Calculations on Rh₃CuB₂ (Ibam, No. 72) with r²SCAN yield a quadrupole coupling size (B) of 0.097 MHz and a highest NQR line (B) of 0.048 MHz. Calculations on Zr₂Co₃Ga₄ (Fmmm, No. 69) with r²SCAN yield a quadrupole coupling size (Ga) of 24.8 MHz and a highest NQR line (Ga) of 13.1 MHz.